Calculations on V-phase Sc2AlSi2 with hybrid DFT (HSE06) yield a density of states N(E) averaged over approximately E_F ± 0.4 eV of 0.284 states/eV per atom. Calculations on Cd substituting for Ga (site 4 of 6) in Ga6N3P2As (Pm) (1 in 12) with DFT-LDA yield a density of states N(E) averaged over approximately E_F ± 0.4 eV of 0.084 states/eV per atom. With hybrid DFT (HSE06), we obtain for cubic Au1 Cu4 La1 (F-43m, no. 216) a density of states N(E) averaged over approximately E_F ± 0.4 eV of 0.369 states/eV per atom. With DFT (r2SCAN), we obtain for a Pd_Ni center (site 5 of 5) in orthorhombic Co1 Ni5 (Amm2, no. 38) (1 in every 30 substituted) a density of states N(E) averaged over approximately E_F ± 0.4 eV of 1.245 states/eV per atom, a spin polarization ratio near the Fermi energy of -76.46 %, a total magnetic moment per cell of 32.18 μ_B and a highest spin magnetic moment among all atomic sites of 2.046 μ_B. Calculations on a Co_Ni^{0} center in tetragonal Co1 Fe1 Ni4 S8 (I-4m2, no. 119) (cell size N_atoms = 28) with DFT-LDA yield a density of states N(E) averaged over approximately E_F ± 0.4 eV of 0.554 states/eV per atom. With DFT (r2SCAN), we obtain for a Ta_Fe center in alpha-Fe (with 3.12% tantalum) a density of states N(E) averaged over approximately E_F ± 0.4 eV of 0.706 states/eV per atom, a spin polarization ratio near the Fermi energy of -34.98 %, a total magnetic moment per cell of 75.82 μ_B and a highest spin magnetic moment among all atomic sites of 2.687 μ_B. Calculations on a neutral Sb-on-Ti antisite in Hf3Ti2Sb3 (P63/mcm) (32-atom cell) with OFR2 yield a density of states N(E) averaged over approximately E_F ± 0.4 eV of 0.781 states/eV per atom. With hybrid DFT (HSE06), we obtain for an Ir_Ru^{0} center in tetragonal Ir6 Ru1 V1 (P4/mmm, no. 123) (cell size N_atoms = 32) a density of states N(E) averaged over approximately E_F ± 0.4 eV of 0.638 states/eV per atom. With optPBE-vdW, we obtain for a Nb_Sc center (site 3 of 3) in tetragonal Cu4 Sc3 Y1 (P4/mmm, no. 123) (1 in every 12 substituted) (remark: doubtful: the average over energy may be far from the value at the Fermi level itself, and can even change the other way) a density of states N(E) averaged over approximately E_F ± 0.4 eV of 0.884 states/eV per atom. With DFT (r2SCAN), we obtain for tetragonal Cd3 S4 Sn1 (P4/mmm, no. 123) a density of states N(E) averaged over approximately E_F ± 0.4 eV of 0.097 states/eV per atom. Calculations on a Zr_Ta center (next to 4 Mo and 10 Ta) in rhombohedral Mo2 Ta5 (R-3m, no. 166) (with 20% zirconium) with OFR2 yield a density of states N(E) averaged over approximately E_F ± 0.4 eV of 1.018 states/eV per atom. Calculations on a Vac_Co^{0} center in tetragonal Co2 Cu1 Ta1 (P4/mmm, no. 123) (cell size N_atoms = 32) with r²SCAN+rVV10 yield a density of states N(E) averaged over approximately E_F ± 0.4 eV of 0.425 states/eV per atom. Calculations on a Cu_Si center in tetragonal Al4 Pt1 Si1 (P4/mmm, no. 123) (1 in every 4 substituted) with M11-L yield a density of states N(E) averaged over approximately E_F ± 0.4 eV of 0.268 states/eV per atom. With rVV10, we obtain for a Zn_Ru center in Heusler NbRu2Al (1 in every 16 substituted) a density of states N(E) averaged over approximately E_F ± 0.4 eV of 0.206 states/eV per atom. Calculations on a W_Sc center in tetragonal Al4 Pd5 Sc1 (P4/mmm, no. 123) (1 in every 4 substituted) with DFT (r2SCAN) yield a density of states N(E) averaged over approximately E_F ± 0.4 eV of 0.450 states/eV per atom. Calculations on a neutral Si vacancy in SrAuSi (P3m1) (54-atom cell) with optB88-vdW yield a density of states N(E) averaged over approximately E_F ± 0.4 eV of 0.540 states/eV per atom.